Within MACE-MPA-0 (machine-learned potential), Ca₂SnO₄ [Pbam, no. 55] is found to have an E_form of -2.6 eV atom⁻¹.

Ca₂SiGeO₆ [Fm-3m, no. 225] was studied in MACE-MPA-0 (machine-learned potential), where its E_form equals -2.6 eV atom⁻¹.

Within TPSS, Yb₄Ni₈Sn₃Pb [P4/mmm, no. 123] (remark: doubtful: it includes the strain energy of another functional's geometry) is found to have an E_form of -0.2 eV atom⁻¹.

IrNi₅PtAg [I2₁2₁2₁, no. 24] was studied in DFT (r2SCAN) (remark: doubtful), where its E_form equals 0.1 eV atom⁻¹.

Within vdW-DF2, Sc₃Cu₃Se₄S₂ [Cm, no. 8] is found to have an E_form of -1.2 eV atom⁻¹.

Within DFT (r2SCAN), Cs₂LaBiSe₄ [P2/m, no. 10] is found to have an E_form of -1.5 eV atom⁻¹.

ZrTiFe₂H₂ [C2/m, no. 12] was studied in AM05 (remark: doubtful: it includes the strain energy of another functional's geometry), where its E_form equals -0.3 eV atom⁻¹.

Within DFT (LDA), Bi₈Te₃ [R-3m, no. 166] (remark: doubtful: it includes the strain energy of another functional's geometry) is found to have an E_form of -0.1 eV atom⁻¹.

Within hybrid DFT (HSE06), Ag₃Cd₂HgP₃S₁₂ [C2, no. 5] is found to have an E_form of -0.4 eV atom⁻¹.

Within PET-OMat-S+D3(BJ) (machine-learned potential), MgZnSe₂ [Pm, no. 6] is found to have an E_form of -0.9 eV atom⁻¹.

In₈Sn₃ [C2/m, no. 12] was studied in DFT-PBEsol, where its E_form equals 0.0 eV atom⁻¹.

Cd₃HgSeS₃ [Amm2, no. 38] was studied in PBEsol+D3 (remark: doubtful: it includes the strain energy of another functional's geometry), where its E_form equals -0.5 eV atom⁻¹.

Ta4PtNi [P4/mcc] was studied in PET-OMat-S (machine-learned potential), where its E_form equals -0.3 eV atom⁻¹.

Within DFT (LDA), Al₂SeSTe [Cc, no. 9] is found to have an E_form of -0.8 eV atom⁻¹.

Within MS-PBEl, NbMoAs3 [Cm] (remark: doubtful: it includes the strain energy of another functional's geometry) is found to have an E_form of -0.4 eV atom⁻¹.

Within DFT (r2SCAN), Ti₂WAl [P4/mmm, no. 123] is found to have an E_form of -0.3 eV atom⁻¹.

Within r²SCAN+rVV10, Co₆HfZr₂Si₆ [Fmmm, no. 69] is found to have an E_form of -0.8 eV atom⁻¹.

Ba₅V₅O₁₄ [P-3m1, no. 164] was studied in DFT (r2SCAN), where its E_form equals -3.0 eV atom⁻¹.

Within DFT-PBEsol, Ca₂GaSi [Amm2, no. 38] is found to have an E_form of -0.5 eV atom⁻¹.

Sc₂Ir [Fd-3m, no. 227] was studied in DFT-PBEsol, where its E_form equals -0.7 eV atom⁻¹.

Nb2W [I4/mmm] was studied in hybrid DFT (HSE06) (remark: doubtful: it includes the strain energy of another functional's geometry), where its E_form equals 0.0 eV atom⁻¹.

Li2UN2 [P-3m1] was studied in SCAN+rVV10 (remark: doubtful: it includes the strain energy of another functional's geometry), where its E_form equals -1.0 eV atom⁻¹.

Fe10Co12AlIn [C2/m] was studied in DFT (r2SCAN), where its E_form equals -0.2 eV atom⁻¹.

BaIr [R-3m, no. 166] was studied in DFT (r2SCAN), where its E_form equals -0.3 eV atom⁻¹.